Calculated properties

MnCo₂Au (Pmm2) by PBEsol => density of states within about 0.2 eV of the Fermi energy 0.914 states/eV per atom, average Fermi velocity 2.378 10⁵ m/s, spin polarisation near the Fermi level -63.30 %, maximum site-projected spin moment 3.326 Bohr magnetons
HfTiSiGe (Pmm2), pressure: 4 GPa by SCAN => density of states within about 0.2 eV of the Fermi energy 0.466 states/eV per atom
TaNbC₂ (P3m1), lattice parameters set to TaNbN₂ values by LDA => mean NN distance 2.027 angstrom, mean distance d_avg of the 4 nearest atoms from the C site 2.037 angstrom
NaCl-type lanthanum monoarsenide, +1.5% [110] uniaxial strain, lateral dimensions fixed by PBEsol => lowest ω_opt(Γ) (< 0 if imaginary) 119.7 1/cm
SnSe (tin(II) selenide), two-dimensional crystal, in-plane strain: -2%, biaxial by HSE06@PBE => calculated VBM–CBM gap 1.1 eV
Sn₂PbSi (P-4m2) by LAK => E_f 0.2 eV atom⁻¹
Al₃PAsSb (Imm2) by WC => direction-averaged hole mass m_h (harmonic mean) 0.236 m_0
Ga₂PAs (Cmm2), -3% [100] uniaxial strain, lateral dimensions fixed by HSE06@PBE => calculated VBM–CBM gap 1.8 eV [experiment: unstrained GaP0.5As0.5 (alloy, F-43m): band gap 2.05 eV]
In₂PAs (P3m1), +3% isotropic strain within the (0001) plane by PBEsol => atomic volume 28 Å³/atom
α-trisilicon tetranitride, under uniaxial strain of +1.2% in the [0001] direction by PBE (remark: doubtful) => electron effective mass 0.58 m_0 [experiment: Si3N4 (amorphous): electron mass 0.5 m_e (film, approximate value)]
Mg₂Zn₃O₅ (Imm2), -2.25% isotropic strain within the (001) plane by PBEsol => calculated direct gap E_g,dir 1.499 eV [experiment: Zn0.6Mg0.4O (alloy, wurtzite, P63mc): optical gap 4.35 eV (film, 298 K, direct-gap plot, excitonic edge, barrier layer, optical transmittance)]
Ge₅SnN₈ (Pm), +0.5% isotropic strain within the (100) plane by PBE => cell parameter a 8.186 angstrom, unit cell dimension b 3.186 angstrom, lattice constant c 8.325 angstrom, crystallographic density D_x 5.221 g/cm^3, mean NN distance 1.870 angstrom, minimum distance from Sn to its nearest neighbors 1.983 angstrom